First-principles data

| formula | system | functional | remark | result |
|---|---|---|---|---|
| c-BN:C (F-43m) with C_B on 3.12% of B sites, 2.7×10²¹ cm⁻³ | ordered doping, neutral 3m-symmetry centers, lattice parameters constrained to undoped r2SCAN values, excluding spin-orbit coupling | HSE06 on r2SCAN geometries | not checked against measurements; the valence band edge is ill-defined | calculated mean energy of the minority-spin impurity band in the gap (above the valence band edge) 0.17 eV; calculated bottom of the minority-spin impurity band in the gap (above the valence band edge) -0.01 eV; calculated top of the minority-spin impurity band in the gap (above the valence band edge) 0.55 eV; filling of the minority-spin impurity band in the gap 100 %; share on C of the minority-spin impurity band in the gap 5 %; share on C's neighbors of the minority-spin impurity band in the gap 43 % |
| InAlP2 (P-4m2) with Sn on 6.25% of the In sites (6.8×10²⁰ cm⁻³) | ordered alloy, periodic array of neutral dopants, at the undoped r2SCAN lattice, no spin-orbit coupling | TASK on r2SCAN geometries | not checked against measurements; its carriers are neither clearly free nor bound | calculated mean energy of the minority-spin impurity band in the gap (above the valence band edge) 2.48 eV; calculated bottom of the minority-spin impurity band in the gap (above the valence band edge) 2.15 eV; calculated top of the minority-spin impurity band in the gap (above the valence band edge) 2.59 eV; filling of the minority-spin impurity band in the gap 9 %; share on Sn of the minority-spin impurity band in the gap 24 %; share on Sn's neighbors of the minority-spin impurity band in the gap 36 % |
| vanadium-doped 2H-MoTe₂ (P63/mmc) at a doping concentration of 1.6×10²¹ cm⁻³ (12.5% of Mo sites) | layered bulk crystal, periodic neutral dopants, pristine r2SCAN+rVV10 cell, no SOC | HSE06 on r2SCAN+rVV10 geometries | not checked against measurements; the valence band edge is ill-defined | calculated mean energy of the minority-spin impurity band in the gap (above the valence band edge) 0.37 eV; calculated bottom of the minority-spin impurity band in the gap (above the valence band edge) 0.31 eV; calculated top of the minority-spin impurity band in the gap (above the valence band edge) 0.58 eV; filling of the minority-spin impurity band in the gap 0.0 %; share on V of the minority-spin impurity band in the gap 9 %; share on V's neighbors of the minority-spin impurity band in the gap 19 % |
| AlAs (space group F-43m) doped with C to 1.4×10²¹ cm⁻³ (6.25% substitution of Al) | periodically repeated neutral dopants, lattice constants fixed at the undoped r2SCAN values, no SOC | LAK on r2SCAN geometries | not checked against measurements | calculated mean energy of the minority-spin impurity band in the gap (above the valence band edge) 1.72 eV; calculated bottom of the minority-spin impurity band in the gap (above the valence band edge) 1.43 eV; calculated top of the minority-spin impurity band in the gap (above the valence band edge) 1.83 eV; filling of the minority-spin impurity band in the gap 4 %; share on C of the minority-spin impurity band in the gap 23 %; share on C's neighbors of the minority-spin impurity band in the gap 41 % |